formula; symmetry; method; remark; result
monoclinic O12 Ru2 Sr6 Ti1; C2/m, #12; r2SCAN; may be too low, without LO-TO splitting; high-frequency edge of the phonon DOS 819 cm⁻¹
rhombohedral Ag3 As1 O4; R3c, #161; r2SCAN; -; "maximum squared thickness-shear coupling factor 4.0 %; maximum clamped-film piezoelectric constant e31,f 0.49 C/m²; maximum energy harvesting figure of merit 1.4 GPa"